RuRhAl2 in P4/mmm, No. 123 by LDA (remark: doubtful: it includes the strain energy of another functional's geometry) -> enthalpy of formation -0.91 eV atom⁻¹
In2GaAs3 in I-4m2, No. 119 by LAK (remark: doubtful: it includes the strain energy of another functional's geometry) -> enthalpy of formation -0.40 eV atom⁻¹
NaBaBi in P-62m by SevenNet-l3i5 (machine-learned potential) -> enthalpy of formation -0.78 eV atom⁻¹
chalcopyrite MgSnAs2 by SevenNet-0 (machine-learned potential) -> enthalpy of formation -0.33 eV atom⁻¹
Mo2WSe3Te3 in Cm by PET-OMat-S+D3(BJ) (machine-learned potential) -> enthalpy of formation -0.40 eV atom⁻¹
C14 Laves phase LuOs2 by PBE -> enthalpy of formation -0.34 eV atom⁻¹
HfNbC2 in Pmmn by SevenNet-l3i5 (machine-learned potential) -> enthalpy of formation -0.80 eV atom⁻¹
ordered Mg0.75Cd0.25O in Pm-3m, No. 221 by r2SCAN+D4 (remark: doubtful: it includes the strain energy of another functional's geometry) -> enthalpy of formation -2.49 eV atom⁻¹
K2ZnS2O6 in R-3m, No. 166 by PW91 -> enthalpy of formation -1.62 eV atom⁻¹
Nb2V2CN3 in Cm by revPBE (remark: doubtful: it includes the strain energy of another functional's geometry) -> enthalpy of formation -0.94 eV atom⁻¹
VSnSe4 in P2/m, No. 10 by PBE+D3(BJ) -> enthalpy of formation -0.45 eV atom⁻¹
InB5N6 in Cm, No. 8 by PBE (remark: doubtful: it includes the strain energy of another functional's geometry) -> enthalpy of formation -0.66 eV atom⁻¹
Sr3CaSi8 in C222 by SCAN (remark: doubtful: it includes the strain energy of another functional's geometry) -> enthalpy of formation -0.37 eV atom⁻¹
Cs2PbSnI6 in P4/mmm, No. 123 by revPBE+D3(BJ) -> enthalpy of formation -1.54 eV atom⁻¹
AgAu11In2Sn2 in I4/mmm, No. 139 by PBEsol -> enthalpy of formation -0.08 eV atom⁻¹
Ti3CN2 in P-3m1, No. 164 by PBEsol -> enthalpy of formation -1.63 eV atom⁻¹
cubic SrF2 by PBEsol+D3(BJ) -> enthalpy of formation -4.22 eV atom⁻¹ [measured: formation enthalpy = -1217.7 kJ/mol, or -4.2069 eV/atom (298 K)]
ordered Cd0.5Zn0.5O in R3m, No. 160 by PBE -> enthalpy of formation -1.17 eV atom⁻¹
SnSiO4 in Pmn21 by PBE -> enthalpy of formation -1.96 eV atom⁻¹
GaScO3 in C2/m, No. 12 by SevenNet-l3i5 (machine-learned potential) -> enthalpy of formation -2.71 eV atom⁻¹
WRuO4 in Cmmm, No. 65 by PW91 (remark: doubtful: it includes the strain energy of another functional's geometry) -> enthalpy of formation -1.60 eV atom⁻¹
Ta2O5 in Cmmm, No. 65 by PBE -> enthalpy of formation -2.85 eV atom⁻¹ [measured: Ta2O5 (phase not stated): formation enthalpy = -2050 kJ/mol (298 K)]
Co3Pt2Cu3Al8 in Pmm2, No. 25 by LDA (remark: doubtful: it includes the strain energy of another functional's geometry) -> enthalpy of formation -0.55 eV atom⁻¹
ordered Na0.5Li0.5NbBr6 in Pc, No. 7 by r2SCAN+D3(BJ) (remark: doubtful: it includes the strain energy of another functional's geometry) -> enthalpy of formation -1.40 eV atom⁻¹
Mn2FeSn in Ama2, No. 40 by SevenNet-l3i5 (machine-learned potential) -> enthalpy of formation 0.06 eV atom⁻¹
tetragonal TlSe in I4/mcm, No. 140 by r2SCAN -> enthalpy of formation -0.38 eV atom⁻¹ [measured: formation enthalpy = -14.57 kcal/mol (298 K)]
Al2B4P3N3 in C2, No. 5 by PBE (remark: doubtful: it includes the strain energy of another functional's geometry) -> enthalpy of formation -0.23 eV atom⁻¹
ordered PbS0.5Te0.5 in R-3m, No. 166 by r2SCAN -> enthalpy of formation -0.57 eV atom⁻¹
PdNi3Ge2Si2 in Pm, No. 6 by PBE -> enthalpy of formation -0.41 eV atom⁻¹
NiIr2Si6 in Immm by MACE-MPA-0 (machine-learned potential) -> enthalpy of formation -0.47 eV atom⁻¹
ordered InTe0.25S0.25Se0.5 in Cm, No. 8 by PBEsol+D3 (remark: doubtful: it includes the strain energy of another functional's geometry) -> enthalpy of formation -0.45 eV atom⁻¹
GePb2 in I-4m2 by r2SCAN (remark: doubtful: it includes the strain energy of another functional's geometry) -> enthalpy of formation 0.23 eV atom⁻¹